Calculated properties

Within r2SCAN meta-GGA, Rb3GdO3 (No. 64) is found to have a D_calc of 4.75 g/cm^3, an E_hull (compound itself excluded from the hull) of 16 meV per atom and an energy of cohesion of 4.19 eV per atom. CsAu2Hg2 (I4/mmm) was studied in r²SCAN+rVV10, where its modulus of rigidity equals 12 GPa and its elastic modulus (E) equals 34 GPa. Ge2SeI2 (R-3m) was studied in HSE06 hybrid DFT, where its theoretical electronic band gap equals 1.45 eV. Within r²SCAN+rVV10, K2Mg(CO3)2 (No. 166) is found to have a volume of 11.7 Å3/atom. Within DFT (PBE), KCaGeSe3 (No. 8) is found to have a D_calc of 3.48 g/cm^3 and an energy of cohesion of 3.56 eV per atom. Rb2HgPtCl6 (No. 139) was studied in r2SCAN meta-GGA, where its magnetic moment per atom equals 0.00 Bohr magnetons per atom. Mn2CrO6 (No. 8) was studied in r²SCAN+U, where its theoretical electronic band gap equals 0.12 eV. BaMn(CO3)2 (R-3) (start: r²SCAN) was studied in DFT (r²SCAN), where its r²SCAN bandgap before the G₀W₀ correction equals 3.30 eV. KTh2Te6 (No. 38) was studied in r²SCAN+rVV10, where its theoretical electronic band gap equals 0.00 eV. CsMoCl4 (No. 63) was studied in r²SCAN+U+rVV10, where its maximum on-site magnetic moment equals 2.11 μB, its net magnetization equals 0.00 T and its E(lowest non-FM order) − E(FM) equals -32 meV per magnetic atom. Within HSEsol, Sr3Bi2Si3O12 (No. 147) is found to have a ΔE_f of -2.65 eV per atom. Within r²SCAN+rVV10, NaAcSe2 (No. 186) is found to have a volume of 30.6 Å3/atom. Pb2FeTaO6 (No. 38) was studied in r²SCAN+U, where its ΔE_f equals -2.12 eV per atom. SnF4 (No. 139) was studied in r²SCAN+rVV10, where its D_calc equals 5.11 g/cm^3, its E_hull (compound itself excluded from the hull) equals -539 meV per atom and its energy of cohesion equals 4.08 eV per atom. In experiments on it, the density is 4.78 g/cm³ (292 K) and the cohesive energy is 3.69 eV per atom (heats of formation). Within DFT (PBE), VCoSi (No. 62) is found to have a modulus of rigidity of 114 GPa and an elastic modulus (E) of 290 GPa. ZnThSnBr8 (No. 82) was studied in r2SCAN meta-GGA, where its theoretical electronic band gap equals 3.31 eV.